DFT results

## SiMe3Cl adsorbed on fluorinated bixbyite In2O3(111), with 3.4 bridging F per nm², coverage 0.56 per nm², intact
r²SCAN+rVV10 results
remark: at best metastable, as a reacted form is lower in r2SCAN+rVV10
shortest bond from adsorbate Cl to surface In: 2.80 Å
largest change in Si-Cl bond length on adsorption: 0.072 Å
largest change in Si-C bond length on adsorption: -0.010 Å